Calculated properties

Task: estimate the mTASK result for monoclinic Sc2TeSe in #8.
Answer: density of states N(E) averaged over approximately EF ± 0.4 eV 0.515 states/eV per atom